Simulation summary

BaTe₃Zr [#62], temperature: 300, doping: 20; DFT-r2SCAN; N_v*K* for electrons (n = 10²⁰ cm⁻³, T = 300 K): 2.6; thermoelectric power factor (PF) anisotropy ratio, best/worst axis, with electron doping optimized for the best axis (T = 300 K): 13.2; p-type Fermi surface complexity factor N_v*K* at 10²⁰ cm⁻³ and 300 K: 2.0; thermoelectric power factor (PF) anisotropy ratio, best/worst axis, with hole doping optimised for the best axis (T = 300 K): 4.1; two-signed Seebeck coefficient at 300 K: 23 μV/K
AuPb₄Rb₃ [#59], temperature: 300, doping: 20; DFT-r2SCAN; N_v*K* for electrons (n = 10²⁰ cm⁻³, T = 300 K): 2.4; thermoelectric power factor (PF) anisotropy ratio, best/worst axis, with electron doping optimized for the best axis (T = 300 K): 7.0; p-type Fermi surface complexity factor N_v*K* at 10²⁰ cm⁻³ and 300 K: 2.7; thermoelectric power factor (PF) anisotropy ratio, best/worst axis, with hole doping optimised for the best axis (T = 300 K): 68.5
As₂Ba₂Zn [#72], temperature: 300, doping: 20; DFT-r2SCAN; N_v*K* for electrons (n = 10²⁰ cm⁻³, T = 300 K): 1.3; thermoelectric power factor (PF) anisotropy ratio, best/worst axis, with electron doping optimized for the best axis (T = 300 K): 6.5; p-type Fermi surface complexity factor N_v*K* at 10²⁰ cm⁻³ and 300 K: 7.8; thermoelectric power factor (PF) anisotropy ratio, best/worst axis, with hole doping optimised for the best axis (T = 300 K): 21.6
wurtzite-derived N₄WZn₃, temperature: 300, doping: 20; DFT-r2SCAN; N_v*K* for electrons (n = 10²⁰ cm⁻³, T = 300 K): 2.9; thermoelectric power factor (PF) anisotropy ratio, best/worst axis, with electron doping optimized for the best axis (T = 300 K): 2.8; p-type Fermi surface complexity factor N_v*K* at 10²⁰ cm⁻³ and 300 K: 0.9; thermoelectric power factor (PF) anisotropy ratio, best/worst axis, with hole doping optimised for the best axis (T = 300 K): 2.5
In₅Se₇Tl [#11], temperature: 300, doping: 20; DFT-r2SCAN; N_v*K* for electrons (n = 10²⁰ cm⁻³, T = 300 K): 1.9; thermoelectric power factor (PF) anisotropy ratio, best/worst axis, with electron doping optimized for the best axis (T = 300 K): 1.4; p-type Fermi surface complexity factor N_v*K* at 10²⁰ cm⁻³ and 300 K: 0.7; thermoelectric power factor (PF) anisotropy ratio, best/worst axis, with hole doping optimised for the best axis (T = 300 K): 3.0